formula, symmetry, functional, result
GdCo2Ge2, "I4/mmm, tetragonal", r²SCAN, number of electrons in occupied 5d states per Gd atom 2.3; occupied Gd 5d band center relative to the Fermi level -3.00 eV; number of electrons in occupied 4f states per Gd atom 7.1; occupied Gd 4f band center relative to the Fermi level -5.22 eV; number of electrons in occupied 3d states per Co atom 8.0; occupied Co 3d band center relative to the Fermi level -1.90 eV
CrSn(PO4)2, "P21/m, monoclinic", r²SCAN+U, number of electrons in occupied 3d states per Cr atom 4.4; occupied Cr 3d band center relative to the valence band maximum -1.49 eV; number of electrons in occupied 5s states per Sn atom 0.6; occupied Sn 5s band center relative to the valence band maximum -10.75 eV; number of electrons in occupied 5p states per Sn atom 0.9; occupied Sn 5p band center relative to the valence band maximum -8.19 eV
Mg5Pt6Au, "Immm, orthorhombic", r²SCAN, number of electrons in occupied 5d states per Pt atom 9.3; occupied Pt 5d band center relative to the Fermi level -3.05 eV; number of electrons in occupied 5d states per Au atom 9.7; occupied Au 5d band center relative to the Fermi level -4.70 eV
CeFeSi, "P4/nmm, tetragonal", r²SCAN, number of electrons in occupied 5d states per Ce atom 2.5; occupied Ce 5d band center relative to the Fermi level -2.03 eV; number of electrons in occupied 4f states per Ce atom 1.1; occupied Ce 4f band center relative to the Fermi level -0.45 eV; number of electrons in occupied 3d states per Fe atom 6.9; occupied Fe 3d band center relative to the Fermi level -1.87 eV
C8H10FNO4, "C2, monoclinic", r²SCAN+rVV10, number of electrons in occupied 2p states per N atom 3.9; occupied N 2p band center relative to the valence band maximum -6.90 eV; number of electrons in occupied 2p states per F atom 5.3; occupied F 2p band center relative to the valence band maximum -4.31 eV
Y3ThRu4, "R-3m, rhombohedral", r²SCAN, number of electrons in occupied 4d states per Ru atom 7.4; occupied Ru 4d band center relative to the Fermi level -1.76 eV
Sc3Mg3PdGe2, "P-62m, hexagonal", r²SCAN, number of electrons in occupied 3d states per Sc atom 1.9; occupied Sc 3d band center relative to the Fermi level -1.74 eV; number of electrons in occupied 4d states per Pd atom 9.5; occupied Pd 4d band center relative to the Fermi level -3.49 eV; number of electrons in occupied 4s states per Ge atom 1.5; occupied Ge 4s band center relative to the Fermi level -8.78 eV
RbCdSbI6, "P312, trigonal", r²SCAN+rVV10, number of electrons in occupied 4p states per Rb atom 6.0; occupied Rb 4p band center relative to the valence band maximum -10.06 eV; number of electrons in occupied 4d states per Cd atom 10; occupied Cd 4d band center relative to the valence band maximum -7.81 eV; number of electrons in occupied 5s states per Sb atom 2.0; occupied Sb 5s band center relative to the valence band maximum -7.88 eV
YCoAl, "Pnma, orthorhombic", r²SCAN, number of electrons in occupied 4d states per Y atom 2.2; occupied Y 4d band center relative to the Fermi level -2.05 eV; number of electrons in occupied 3d states per Co atom 8.0; occupied Co 3d band center relative to the Fermi level -1.54 eV; number of electrons in occupied 3p states per Al atom 2.3; occupied Al 3p band center relative to the Fermi level -2.65 eV
SrPtCuAs2, "P4/nmm, tetragonal", r²SCAN, number of electrons in occupied 5d states per Pt atom 8.9; occupied Pt 5d band center relative to the Fermi level -3.98 eV; number of electrons in occupied 3d states per Cu atom 9.8; occupied Cu 3d band center relative to the Fermi level -2.87 eV; number of electrons in occupied 4s states per As atom 1.7; occupied As 4s band center relative to the Fermi level -11.35 eV
Ag2TiV2Te6, "C2/m, monoclinic", r²SCAN+rVV10, number of electrons in occupied 4d states per Ag atom 9.9; occupied Ag 4d band center relative to the Fermi level -4.35 eV; number of electrons in occupied 3d states per Ti atom 2.7; occupied Ti 3d band center relative to the Fermi level -2.41 eV; number of electrons in occupied 3d states per V atom 3.8; occupied V 3d band center relative to the Fermi level -1.53 eV
Y2ScIr4Ga3, "P-4m2, tetragonal", r²SCAN, number of electrons in occupied 4s states per Ga atom 1.2; occupied Ga 4s band center relative to the Fermi level -7.23 eV; number of electrons in occupied 4p states per Ga atom 2.3; occupied Ga 4p band center relative to the Fermi level -3.30 eV